Computed values

1. yttrium scandium indium nitride Y₂ScInN₄ (space group P4/mmm): PBEsol bulk elastic modulus 176 GPa
2. Ta-Rh-Zn compound TaRh₂Zn (space group I4/mmm): PET-OMat-S (machine-learned potential) bulk elastic modulus 212 GPa
3. Nb5V3Au4 (space group P1): PBEsol bulk elastic modulus 187 GPa
4. Nb-Ta-Mo compound Nb₄Ta₃Mo₂ (space group P3̄m1): MACE-MPA-0 (machine-learned potential) bulk elastic modulus 205 GPa
5. Be₃Cd₅Se₄Te₄ (space group R3m): MACE-MPA-0 (machine-learned potential) bulk elastic modulus 46 GPa
6. blue gold (In₂Au): r²SCAN bulk elastic modulus 67 GPa
7. potassium gold antimonide K₂AuSb (space group Cmcm): PBEsol bulk elastic modulus 19 GPa
8. TiSiC2 (space group P-4m2): PBEsol bulk elastic modulus 193 GPa